crystal & symmetry & case & functional & largest shift of a host atom [Å] \\
\hline
Sb5 Ti11 & #5 & neutral interstitial nitrogen atom (N_i), 32-atom cell & DFT-r2SCAN & 0.254 \\
Al1 Sn3 Zr5 & #193 & neutral tin self-interstitial (Sn_i), 36-atom cell & DFT-r2SCAN & 3.591 \\
Al1 Pd12 Sc3 & #123 & neutral interstitial boron atom (B_i), 32-atom cell & DFT-r2SCAN & 0.106 \\
C5 Nb1 Si3 Ta1 & #156 & neutral interstitial lithium atom (Li_i), 40-atom cell & DFT-r2SCAN & 0.135 \\